crystal	symmetry	case	method	remark	result
gas-phase addition pathway from CrO2Cl2 + NH3 to Cr(NH2O)(OH)Cl2	-	-	ωB97M-V//ωB97X-D3(BJ)	not checked against measurements; part of the path wasn't followed, so the barrier may be higher	enthalpy change from the isolated reactants to the transition state of step 1 of 2 on the S = 1 surface at 298 K 84.6 kJ mol⁻¹
H-terminated GaP(001)-(2×2)	-	reaction Ga(CH3)3(g) + H* → Ga(CH3)2* + CH4(g) (exchange with a surface group; the molecule's C atom bonds to the surface group's H atom, and the rest of the molecule stays on the surface) at a surface P atom, dimers with one H each, 1.18 nm² simulation cell	ωB97M-V//r2SCAN+rVV10	not checked against measurements	forward reaction barrier from the adsorbed state 1.23 eV; ΔETS with reactants at infinite separation as reference 0.33 eV; ΔE‡_overall, largest rise from any state to a subsequent one, desorption step included 1.23 eV
amorphous In-Ga oxide (In:Ga = 2:1)	-	O atom (bonded to 3 In and 1 Ga at 2.05 to 2.53 Å), defect-free, quenched sample 6	r²SCAN	such values missed their lab check; a learned potential made the glass	¹⁷O quadrupole coupling constant (C_Q) 4.17 MHz; asymmetry ηQ of the quadrupole coupling tensor 0.47
clean p(2×2)-reconstructed Si0.5Ge0.5(100) surface with asymmetric dimers	-	C atom (bonded to 3 H and N; one of 4 alike) of intact adsorbed SiMe2(NMe2)2, adsorbed at a surface density of 0.82 × 10¹⁴ per cm²	HSE06 ΔSCF on r2SCAN+rVV10 geometries	its lab check passed, but had no case like this; one random arrangement of the alloy; at best metastable, as a reacted form is lower	C 1s binding energy (referenced to the vacuum level of the adsorbate-free surface, calibrated to one measured line) 291.83 eV
the reaction Ru(EtCp)* → Ru(cyclo[C(CHCH3)CHCHCHCH])* + H* on Ru(10-11)	-	-	harmonic transition-state theory on optB88-vdW//rev-vdW-DF2	the same calculation in rev-vdW-DF2 missed its lab check on barriers; an adsorbate's ring lies on the surface, and has nearly left its metal	log10(k_rev/s⁻¹) at 300 °C, per site at unit coverages 4.7
monoclinic HfO2	P21/c	Ca on Hf's site next to W on Hf's site, charge -1, spin 1/2, about C1 symmetry, nucleus: O with 1 W at 1.90 Å, 1 Hf at 2.07 Å and 1 Ca at 2.38 Å, 1.9 Å from the atom with the most spin	r2SCAN on HSE06 geometries	in a test radical the isotropic part was over 25% off the all-electron value	¹⁷O hyperfine coupling (Axx + Ayy + Azz)/3 -3.68 MHz; anisotropic part b of the ¹⁷O hyperfine interaction (A∥ = a_iso + 2b) -9.00 MHz
hydroxylated monoclinic ZrO2(001), with 7.5 bridging OH per nm²	-	etch step *Zr + *OH + HI(g) → *Zr-I + H2O(g) (HI turning OH into H2O), 1.07 nm² cell	r2SCAN+rVV10	so low a frequency is only rough	lower bound on the imaginary frequency of the transition state 93 cm-1
amorphous indium gallium oxide with an atomic In:Ga ratio of 1:5	-	O atom (bonded to 1 In and 2 Ga; 3.37 Å from the defect) at an O vacancy (charge 0; the missing O was bonded to 1 In and 2 Ga; nearest metals Ga at 1.6 Å, Ga at 2.1 Å, In at 2.2 Å, Ga at 3.0 Å and Ga at 3.3 Å)	LAK on r2SCAN geometries	such values missed their lab check; a learned potential made the glass	¹⁷O quadrupole coupling constant (C_Q) 4.65 MHz
clean (001) surface of anatase TiO2 with 3.1 O nm⁻² exchanged for Br at a ratio of 2 Br per O	-	in-plane supercell area: 1.28 nm2	r2SCAN+rVV10	a rebuilt layer, which a real surface needn't reach; the starting surface has a lower form	Bader charge before modification (mean), lifted surface Ti bonded to 3 added Br 2.29 e; average Bader charge after modification on lifted surface Ti bonded to 3 added Br 2.10 e; ⟨d(Ti–O)⟩ before modification (unbroken back bonds, lifted surface Ti bound to 3 added Br) 1.936 Å; ⟨d(Ti–O)⟩ after modification (unbroken back bonds, lifted surface Ti bound to 3 added Br) 1.863 Å
aqueous conversion of [Mn(C2H7NO)(OH)(H2O)3]⁺ (octahedral, sextet, ligand bound by 1 alcohol OH and 1 amine N, protonated at coordinated alcohol O) to [Mn(C2H7NO)(OH)(H2O)4]⁺ (octahedral, sextet, ligand bound by 1 amine N, protonated at alcohol O)	-	balanced by liquid water; ligand, in any protonation state: ethanolamine	LC-ωPBE-D3(BJ)/SMD//B3LYP-D4 with no outer waters	not checked against measurements	standard Gibbs free energy change at 25 °C 6.1 kJ mol⁻¹
adsorbate-free Ge(100) with buckled Ge-Ge dimers in a p(2×2) arrangement	-	F atom (bonded to Ge of the surface; F-surface Ge 1.77 Å) of reacted SF4 (split into F2S (on Ge) and 2 × F (on Ge)), adsorbed at a surface density of 0.78 × 10¹⁴ per cm²	r2SCAN ΔSCF on r2SCAN+rVV10 geometries	its lab check passed, but had no case like this; other products may be lower	F 1s binding energy (referenced to the vacuum level of the adsorbate-free surface, calibrated to one measured line) 688.50 eV
aluminum antimonide (AlSb)	-	Ta on the Al site, charge q = 0, 2S = 2	GGA-PBEsol	-	tantalum–antimony distance for the 4 closest antimony neighbors 2.71 Å; Ta–Sb bond-stretching stiffness for each of the 4 Sb atoms closest to Ta 7.8 eV/Å²
reaction Ni(Cp)* → Ni(cyclo[CCHCHCHCH])* + H* on Al/Ni-terminated NiAl(110) precovered with 3.2 I per nm²	-	periodic surface cell of 0.94 square nanometres	r2SCAN+rVV10//rev-vdW-DF2	the same calculation in rev-vdW-DF2 missed its lab check on clean surfaces' barriers; an adsorbate's ring lies on the surface, and has nearly left its metal; the barrier may be too high, as the path starts above the reactants' lowest state	reverse reaction barrier with respect to separately adsorbed products 1.10 eV
the reaction Ti(C6H6)2(g) + 2/3 Si3H8(g) → TiSi2(s) + C6H6(g) + 3 C2H2(g) + 8/3 H2(g)	-	-	rev-vdW-DF2	this method missed its lab check, putting depositions too far uphill	electronic energy change of the reaction, ΔE 5.08 eV; reaction free energy at 200 °C with each gas at 1 bar 1.46 eV; reaction free energy at 300 °C with each gas at 1 bar 0.78 eV; reaction free energy at 400 °C with each gas at 1 bar 0.09 eV
β-silicon nitride	-	complex of Ge on the Si site and Ti on the Si site, charge 0, atom: N with 1 Si at 1.71 Å, 1 Ge at 1.82 Å and 1 Ti at 1.87 Å, 1.8 Å from the defect	PBEsol ΔSCF on r2SCAN geometries	such values missed their lab check	ΔEB(N 1s) relative to the same site in the perfect lattice -0.38 eV; N 1s XPS chemical shift vs. the mean of all nitrogen sites in the defect-free crystal -0.29 eV
wet-etch step in which aqueous H3O⁺ breaks the Si-Cl bond of Si(SiH3)3-Cl (a model cluster for silicon previously etched with a halogen) by acid hydrolysis	-	with 6 extra water molecules treated explicitly, 1 mol L⁻¹ etchant, direct pathway involving no adduct	ωB97M-V/C-PCM//B3LYP-D4	this method missed its lab check; probably too high, as the hydronium must stay beside the bond	Gibbs free energy of association of the separated reactants into the reactant complex at 25 °C 39.7 kJ mol⁻¹; activation free energy with respect to the isolated reactants at 25 °C (Si–Cl scission with Si–O formation and H transfer) 60.5 kJ mol⁻¹; free energy of the product complex with respect to the isolated reactants at 25 °C 40.9 kJ mol⁻¹